| crystal | symmetry | functional | D$_{calc}$ [g/cc] | crystal binding energy relative to isolated atoms [eV atom⁻¹] | DOS at E$_{F}$ [per eV per atom] |
|---|---|---|---|---|---|
| CuAs$_{3}$ | #59 | DFT-r2SCAN | 5.54 | 3.13 | 0.186 |